Calculated properties

the gas-phase dissociative electron attachment e⁻ + nPrOH → nPr⁻ + OH (parent molecule: 1-propanol) was studied in PBE0-D3(BJ)//ωB97X-D3(BJ) (remark: not checked against measurements), where its reaction threshold energy from thermochemistry at 0 K equals 4.03 eV.